Formula  System  Method  Remark  Minimum Cu–Cu distance within the cluster [Å]  Shortest adsorbate–O(surface) distance [Å]  Cluster charge by Bader (QTAIM) partitioning [e]  Total Hirshfeld spin moment of the cluster [Bohr magnetons]  Adhesion energy relative to the free cluster frozen in its supported geometry (positive = bound) [eV]
a 4-atom Cu cluster on bare IrO2(110)  lowest heaped or upright form  r2SCAN+rVV10  may include a change of the surface itself; the thin slab distorts  2.28  1.88  1.41  0.0  8.20